Simulation summary

Q: What does r2SCAN+U+rVV10 give for KNaCo2Br8 in P1?
A: The formation energy is -0.84 eV atom⁻¹.

Task: estimate the r2SCAN result for YV2Fe5Co5 in Imm2.
Answer: formation energy -0.04 eV atom⁻¹

Task: estimate the r2SCAN result for Fe6IrSi in P4/mmm.
Answer: number of 3d electrons per iron atom in filled states 6.7, occupied Fe 3d band center relative to the Fermi level -2.79 eV, number of 5d electrons per iridium atom in filled states 8.1, occupied Ir 5d band center relative to the Fermi level -3.60 eV, number of 3p electrons per silicon atom in filled states 3.3 and occupied Si 3p band center relative to the Fermi level -4.68 eV

Q: What does r2SCAN+rVV10 give for Ba3AuP in P21/m?
A: The intraband plasma frequency is 1.51 eV, the Fermi-surface rms average of v_F is 2.61 ×10⁵ m/s, the interconnect figure of merit ρλ is 61.8 ×10⁻¹⁶ Ω m², the plasma frequency along the direction where it is lowest is 1.35 eV, the largest principal plasma frequency is 1.64 eV and the resistivity–mean free path product along the best axis is 53.1 ×10⁻¹⁶ Ω m².